A Zn atom (with a share of the trapped electrons; neighbours O at 1.98, 2.00 and 2.12 Å; nearest metal Ga at 2.47 Å; 1.71 Å from the defect) at an O vacancy (charge 0; the missing O was bonded to 1 In, 2 Ga and 1 Zn; nearest metals Ga at 1.5 Å, Zn at 1.7 Å, Ga at 2.3 Å, In at 2.3 Å and Ga at 3.5 Å) in amorphous phase of In-Ga-Zn-O with 1:4:1 cation stoichiometry was studied in HSE06 ΔSCF on r2SCAN geometries (remark: not checked against measurements; a learned potential made the glass), where its core-level Zn 2p binding-energy shift (relative to its element's mean in the defect-free film) equals -0.43 eV.
Within r2SCAN+rVV10, the reaction O-H* + TiCp(NMe2)3 → O-Ti(C5H5)(NMe2)2* + HNMe2 (first ligand exchange) on hydroxylated α-Al2O3(0001), with 15.3 bridging OH per nm² (cell area 1.37 nm²) is found to have a zero-point correction to the activation barrier (from the adsorbed state) of -0.11 eV, a zero-point correction to the transition-state energy (relative to the separated reactants) of -0.09 eV and a zero-point correction to the adsorption energy before reaction of 0.02 eV.
Within transition-state theory on rev-vdW-DF2 with r2SCAN+rVV10's prefactor, a single O adatom on bare TiC(100) (remark: the same calculation in r2SCAN+rVV10 missed its lab check on barriers) is found to have a rate per path of hopping in the easiest direction (25 °C) of 5.7e-10 s⁻¹, a rate per path of hopping in the easiest direction (100 °C) of 1.6e-05 s⁻¹, a rate per path of hopping in the easiest direction (250 °C) of 2.0 s⁻¹ and a rate per path of hopping in the easiest direction (400 °C) of 1400 s⁻¹.
An O atom (bonded to C, and to Ti of the surface) of intact adsorbed EtCOOH on pristine anatase TiO2(101) (coverage = 0.86/nm2) was studied in r2SCAN ΔSCF on r2SCAN+rVV10 geometries, where its core-level O 1s binding energy (from the vacuum level of the adsorbate-free surface, calibrated to one measured line) equals 537.87 eV, its core-level O 1s binding-energy shift (relative to the substrate's own line) equals 2.28 eV, its initial-state part of the O 1s shift (relative to the substrate's own line) equals 0.58 eV and its final-state (screening) part of the O 1s shift (relative to the substrate's own line) equals 1.70 eV.